{"compound": "zeta-diniobium pentoxide (111) surface", "measured": "Nb2O5 (phase not stated): ionisation energy = 7.79 eV", "method": "r²SCAN", "ionization energy [eV]": 7.66}
{"compound": "trigonal Ta4Ti3Ba8O24 (0001) surface", "space_group": "P-3m1, No. 164", "method": "r²SCAN", "ionization energy [eV]": 4.85}
{"compound": "trigonal CaBa2Te3 (01-12) surface", "space_group": "P-3m1, No. 164", "method": "r²SCAN+rVV10", "ionization energy [eV]": 4.55}
{"compound": "monoclinic MgY2NSe2F (100) surface", "space_group": "P2_1/m, No. 11", "method": "r²SCAN+rVV10", "ionization energy [eV]": 4.85}
{"compound": "trigonal InSiAsO6 (10-12) surface", "space_group": "P-31c, No. 163", "method": "r²SCAN", "ionization energy [eV]": 7.35}
{"compound": "orthorhombic WNbO4 (111) surface", "space_group": "Pbcn, No. 60", "method": "r²SCAN", "ionization energy [eV]": 4.34}
{"compound": "orthorhombic RhPO4 (rhodium orthophosphate)", "space_group": "Pnma, No. 62", "system": "(101) face", "method": "r²SCAN", "ionization energy [eV]": 7.11}
{"compound": "CdBe3Se4", "space_group": "P21", "system": "(40-3) surface", "method": "r²SCAN+rVV10", "ionization energy [eV]": 6.24}